rev-vdW-DF2//r2SCAN+rVV10 predicts that the reaction La(py)* + 3 F* → La vacancy + LaF3(py)(g) (py = pyridine) at a top La atom (originally bonded to 9 F) on (0001) LaF3 (1.33 nm² cell) (remark: not checked against measurements) has a desorption energy of the volatile etch product of 5.13 eV.

HSE06-D3(BJ)//r2SCAN+rVV10 gives the reaction Sc(NMe2)2* + F* → Sc vacancy + ScF(NMe2)2(g) at a top Sc atom (originally bonded to 5 F) on ScF3(100) at its fivefold site (1.62 nm² cell) (remark: not checked against measurements; a state may be metastable; the vacancy's form may be peculiar to r2SCAN+rVV10) a desorption energy of the volatile etch product of 5.61 eV.

r2SCAN+rVV10 gives the reaction Al(acac)2* + F* → AlF(acac)2(g) at the added Al atom (originally bonded to 5 F) on α-AlF3(01-12) with one extra AlF3 formula unit (1.92 nm² cell) (remark: not checked against measurements; a state may be metastable) a desorption energy of the volatile etch product of 3.78 eV.

r2SCAN+rVV10 predicts that the reaction Sn(PMe3)2* + 4 F* → Sn vacancy + SnF4(PMe3)2(g) at a top Sn atom (originally bonded to 6 F) on (001) SnF4 (1.65 nm² cell) (remark: not checked against measurements; a state may be metastable) has a desorption energy of the volatile etch product of 4.11 eV.

rev-vdW-DF2//r2SCAN+rVV10 gives the reaction In(NMe2)3* → In vacancy + In(NMe2)3(g) at a top In atom (originally bonded to 6 F) on (01-12) InF3 (1.17 nm² cell) (remark: not checked against measurements; a state may be metastable) a desorption energy of the volatile etch product of 4.36 eV.

ωB97M-V//r2SCAN+rVV10 gives the reaction Ti(acac)2* + 2 F* → Ti vacancy + TiF2(acac)2(g) at a top Ti atom (originally bonded to 4 O and 2 F) on anatase TiO2(101) covered with 10.3 F per nm² (1.16 nm² cell) (remark: not checked against measurements; crowded by its periodic images) a desorption energy of the volatile etch product of 3.42 eV.

RPBE//r2SCAN+rVV10 gives the reaction In(hfac)2* + F* → In vacancy + InF(hfac)2(g) at a top In atom (originally bonded to 3 O and 3 F) on surface-fluorinated bixbyite In2O3(111) (F coverage: 3.4 atoms/nm²) (1.78 nm² cell) (remark: not checked against measurements; a state may be metastable) a desorption energy of the volatile etch product of -0.09 eV.

r2SCAN+rVV10 predicts that the reaction Co(DME)* + 2 Cl* → Co vacancy + CoCl2(DME)(g) (DME = 1,2-dimethoxyethane) at a top Co atom (originally bonded to 5 Cl) on CoCl2(10-14) (1.49 nm² cell) (remark: not checked against measurements) has a desorption energy of the volatile etch product of 2.41 eV.

HSE06-D3(BJ)//r2SCAN+rVV10 predicts that the reaction HfCl2* + 2 F* → Hf vacancy + HfF2Cl2(g) at a top Hf atom (originally bonded to 6 F) on amorphous HfOF2 (1.39 nm² cell) (remark: not checked against measurements; one site of one small amorphous model) has a desorption energy of the volatile etch product of 2.60 eV.

rev-vdW-DF2//r2SCAN+rVV10 gives the reaction CuH2* → Cu vacancy + CuH2(g) at a top Cu atom (originally bonded to 4 Cl) on CuCl2(001) (1.67 nm² cell) (remark: not checked against measurements; a lower magnetic state may exist; a state may be metastable; an electron also moves, which the equation doesn't show; electrons also move or pair; includes a rearrangement of the surface; its electronic state is in doubt) a desorption energy of the volatile etch product of 4.41 eV.

r2SCAN+rVV10 gives the reaction Hf(HCOO)* + 3 Cl* → Hf vacancy + HfCl3(HCOO)(g) at a top Hf atom (originally bonded to 4 O and 3 Cl) on Cl-terminated m-HfO2(-111) (9.2 Cl nm⁻²) (1.31 nm² cell) (remark: not checked against measurements; a state may be metastable; includes the strain of a crowded layer; may include a rearrangement of the surface) a desorption energy of the volatile etch product of 2.36 eV.

r2SCAN+rVV10 gives the reaction La(hfac)* + 2 Cl* → La vacancy + LaCl2(hfac)(g) at a top La atom (originally bonded to 8 Cl) on (10-10) LaCl3 (1.96 nm² cell) (remark: not checked against measurements) a desorption energy of the volatile etch product of 4.56 eV.

rev-vdW-DF2//r2SCAN+rVV10 gives the reaction Ga(hfac)3* + 3 H* (on O) → Ga vacancy holding 3 H + Ga(hfac)3(g) at a top Ga atom (originally bonded to 3 O) on pristine β-Ga2O3(010) (1.37 nm² cell) (remark: not checked against measurements; crowded by its periodic images; the surface is metastable, as it has a lower form) a desorption energy of the volatile etch product of 2.82 eV.

ωB97M-V//r2SCAN+rVV10 predicts that the reaction Hf(tfac)* + 3 F* → Hf vacancy + HfF3(tfac)(g) (tfac = trifluoroacetylacetonate) at a top Hf atom (originally bonded to 6 F) on (100) HfF4 (1.52 nm² cell) (remark: not checked against measurements) has a desorption energy of the volatile etch product of 4.51 eV.

r2SCAN+rVV10 predicts that the reaction Cu* + Cl* → Cu vacancy + CuCl(g) at a top Cu atom (originally bonded to 3 Cl) on (110) CuCl (1.60 nm² cell) (remark: not checked against measurements; the whole slab distorted, so it may not be the real surface) has a desorption energy of the volatile etch product of 3.25 eV.

HSE06-D3(BJ)//r2SCAN+rVV10 predicts that the reaction MgBr* + F* → Mg vacancy + MgFBr(g) at a top Mg atom (originally bonded to 5 F) on (110) MgF2 (1.58 nm² cell) (remark: not checked against measurements; a state may be metastable) has a desorption energy of the volatile etch product of 4.80 eV.

rev-vdW-DF2//r2SCAN+rVV10 gives the reaction Al(OiPr)* + 2 F* → Al vacancy + AlF2(OiPr)(g) at a top Al atom (originally bonded to 3 O and 3 F) on surface-fluorinated α-Al2O3(0001), 15.3 F nm⁻² (1.37 nm² cell) (remark: not checked against measurements) a desorption energy of the volatile etch product of 4.20 eV.

r2SCAN+rVV10 predicts that the reaction Mg(DME)* + 2 Cl* → Mg vacancy + MgCl2(DME)(g) (DME = 1,2-dimethoxyethane) at a top Mg atom (originally bonded to 5 Cl) on (10-14) MgCl2 (1.56 nm² cell) (remark: not checked against measurements) has a desorption energy of the volatile etch product of 2.84 eV.

RPBE//r2SCAN+rVV10 gives the reaction Ca(hfac)* + F* → Ca vacancy + CaF(hfac)(g) at a top Ca atom (originally bonded to 7 F) on (111) CaF2 (1.52 nm² cell) (remark: not checked against measurements) a desorption energy of the volatile etch product of 2.98 eV.

rev-vdW-DF2//r2SCAN+rVV10 predicts that the reaction ZrCl4* → Zr vacancy + ZrCl4(g) at a top Zr atom (originally bonded to 6 F) on amorphous ZrF4 (1.39 nm² cell) (remark: not checked against measurements; a state may be metastable; one site of one small amorphous model) has a desorption energy of the volatile etch product of 0.99 eV.

r2SCAN+rVV10 predicts that the reaction Hf(acac)4* → Hf(acac)4(g) at the added Hf atom (originally bonded to 6 F) on HfF4(100) with one added HfF4 unit (1.52 nm² cell) (remark: not checked against measurements; a state may be metastable; crowded by its periodic images) has a desorption energy of the volatile etch product of 3.17 eV.

r2SCAN+rVV10 gives the reaction Mg(CF3COO)2* + 2 H* (on O) → Mg vacancy holding 2 H + Mg(CF3COO)2(g) at a top Mg atom (originally bonded to 5 O) on bare MgO(100) surface (1.41 nm² cell) (remark: not checked against measurements; a state may be metastable) a desorption energy of the volatile etch product of 3.74 eV.

rev-vdW-DF2//r2SCAN+rVV10 gives the reaction ZnCl2(py)2* + 2 H* (on O) → Zn vacancy holding 2 H + ZnCl2(py)2(g) (py = pyridine) at a top Zn atom (originally bonded to 3 O) on bare wurtzite ZnO(10-10) (1.34 nm² cell) (remark: not checked against measurements; a state may be metastable) a desorption energy of the volatile etch product of 2.76 eV.

ωB97M-V//r2SCAN+rVV10 gives the reaction Ga(HCOO)* + 2 F* → Ga vacancy + GaF2(HCOO)(g) at a top Ga atom (originally bonded to 5 F) on GaF3(01-12) at its fivefold site (2.01 nm² cell) (remark: not checked against measurements) a desorption energy of the volatile etch product of 5.25 eV.

r2SCAN+rVV10 predicts that the reaction Pb(OCH3)* + F* → Pb vacancy + PbF(OCH3)(g) at a top Pb atom (originally bonded to 7 F) on β-PbF2 (111) facet (1.35 nm² cell) (remark: not checked against measurements; the vacancy's form may be peculiar to r2SCAN+rVV10) has a desorption energy of the volatile etch product of 2.76 eV.

ωB97M-V//r2SCAN+rVV10 predicts that the reaction LiBr* → Li vacancy + LiBr(g) at a top Li atom (originally bonded to 5 F) on (100) LiF (1.18 nm² cell) (remark: not checked against measurements) has a desorption energy of the volatile etch product of 3.29 eV.

rev-vdW-DF2//r2SCAN+rVV10 gives the reaction Cu(acnac)* + H* (on O) → Cu vacancy holding 1 H + Cu(acnac)(g) (acnac = 4-iminopent-2-en-2-olate) at a top Cu atom (originally bonded to 1 O) on bare Cu2O(111) surface (1.24 nm² cell) (remark: not checked against measurements; its electronic state is in doubt) a desorption energy of the volatile etch product of 2.50 eV.

RPBE//r2SCAN+rVV10 gives the reaction Hf(HCOO)4* → Hf vacancy + Hf(HCOO)4(g) at a top Hf atom (originally bonded to already come out onto the surface, 6.3 Å from its site, and has 6 F) on fluorinated monoclinic HfO2(-111), with 18.3 F per nm² (in a rebuilt form of the surface, 1.31 nm² cell) (remark: not checked against measurements; the surface has many rebuilt forms, and lower ones may exist; the surface is metastable, as it has a lower form) a desorption energy of the volatile etch product of 0.90 eV.

rev-vdW-DF2//r2SCAN+rVV10 predicts that the reaction Al(NMe2)2* + F* → Al vacancy + AlF(NMe2)2(g) at a top Al atom (originally bonded to 4 F and 2 O) on amorphous AlOF (in a rebuilt form of the surface, 1.39 nm² cell) (remark: not checked against measurements; one site of one small amorphous model) has a desorption energy of the volatile etch product of 5.07 eV.

RPBE//r2SCAN+rVV10 predicts that the reaction Ni(hfac)* + Cl* → Ni vacancy + NiCl(hfac)(g) at a top Ni atom (originally bonded to 5 Cl) on (10-14) NiCl2 (1.44 nm² cell) (remark: not checked against measurements) has a desorption energy of the volatile etch product of 0.38 eV.

r2SCAN+rVV10 gives the reaction Ag(SMe2)* + Cl* → Ag vacancy + AgCl(SMe2)(g) at a top Ag atom (originally bonded to 4 Cl) on (100) AgCl (1.81 nm² cell) (remark: not checked against measurements; the whole slab distorted, so it may not be the real surface) a desorption energy of the volatile etch product of 2.44 eV.

ωB97M-V//r2SCAN+rVV10 predicts that the reaction Ni* + 2 F* → Ni vacancy + NiF2(g) at a top Ni atom (originally bonded to 5 F) on (110) NiF2 (1.20 nm² cell) (remark: not checked against measurements) has a desorption energy of the volatile etch product of 5.61 eV.